| formula | theory | valence offset (film less substrate) [eV] | conduction offset (film less substrate) [eV] |
|---|---|---|---|
| cubic KF (100) deposited on cubic AgI (110) | r2SCAN+rVV10 with HSE06 band edges | -2.62 | 3.50 |
| hexagonal CdSe (11-20) deposited on trigonal Te (10-10) | r2SCAN+rVV10 with HSE06 band edges | -1.28 | -0.238 |